First-principles data

[DFT-r2SCAN] La2O2Te (space group I4/mmm), temperature: 300: phonon mean free path at 50% cumulative lattice thermal conductivity at 300 K (BTE, r2SCAN) = 25.8 nm
[DFT-r2SCAN] AuK2CsO2 (space group Pnnm), temperature: 300: phonon mean free path at 50% cumulative lattice thermal conductivity at 300 K (BTE, r2SCAN) = 3.4 nm
[r2SCAN+rVV10] LaSe2 (space group P21/c): phonon mean free path at 50% cumulative lattice thermal conductivity at 300 K (BTE, r2SCAN) = 18.1 nm, average lattice thermal conductivity κ_L at 300 K without isotope scattering (Boltzmann transport equation, r2SCAN) = 2.60 W/mK, four-phonon contribution to the total scattering rate of heat-carrying phonons at 300 K (BTE, r2SCAN) = 7 %, maximum directional lattice thermal conductivity at 300 K from the Boltzmann transport equation with r2SCAN = 2.68 W/mK
[DFT-r2SCAN] AlRbSi2O6 (space group C2221), temperature: 300: phonon mean free path at 50% cumulative lattice thermal conductivity at 300 K (BTE, r2SCAN) = 1.5 nm